Calculated properties

Task: estimate the TASK result for CrSn2 in P6222 (remark: not the ground state).
Answer: magnetic moment per atom 1.4 μB/atom

Task: estimate the HSE03 result for Co7NiTi4 in P2/m (P = 10 GPa).
Answer: calculated Eg 0.0 eV

Task: estimate the vdW-DF3-opt2 result for AgHTe in P21/m (fixed NaHTe cell) (remark: without LO-TO splitting).
Answer: highest optical phonon frequency at Γ 1787 1/cm

Q: What does LDA give for ScInAlN3 in P-3m1?
A: The calculated direct band gap is 1.300 eV.

Q: What does PET-OMat-S (machine-learned potential) give for BiIn2Te in R-3m?
A: The compression modulus is 42 GPa.

Q: What does LDA give for Cu2PdZn in P4/mmm?
A: The mean atomic volume is 12 Å^3/atom.

Q: What does HSE06 give for AuHf2V in P4/mmm?
A: The compression modulus is 143 GPa.

Task: estimate the CAM-B3LYP result for CaMgSe3Sr in C2/c.
Answer: mean atomic volume 26 Å^3/atom

Task: estimate the MACE-MPA-0 (machine-learned potential) result for CsAlS2 in C2/c (+2.4% uniaxial strain along [010]).
Answer: strain-induced change in total energy 0.857 meV/atom and uniaxial stress σ (positive in tension) 0.355 GPa

Q: What does PBEsol give for Al5Pt in C2/m?
A: The isotropic aggregate VP is 5.550 km/s, the vt (polycrystal) is 2.942 km/s and the ΘD (elastic) is 394.1 K.

Task: estimate the r2SCAN result for PbSbY2Zr2 in Imma.
Answer: formation energy from the elements -0.8 eV atom⁻¹

Q: What does PBEsol give for AsBrClCuLi4 in Imm2?
A: The calculated direct band gap is 0.909 eV.

Task: estimate the r²SCAN+D3(BJ)-ATM result for BaCl4 in P-1.
Answer: softest optical mode frequency at q = 0 (negative if unstable) 47.93 1/cm, ε∞ (isotropic average) 3.619 and long-wavelength index of refraction (isotropic average) 1.902

Q: What does PBEsol give for TiNH in F-43m?
A: The softest optical mode frequency at q = 0 (negative if unstable) is -160.7 1/cm.

Q: What does r2SCAN give for CdCu2PbS2Se2 in C2?
A: The formation energy from the elements is -0.4 eV atom⁻¹.

Task: estimate the HISS+SOC result for Br6In2KSc in R3.
Answer: mean atomic volume 37 Å^3/atom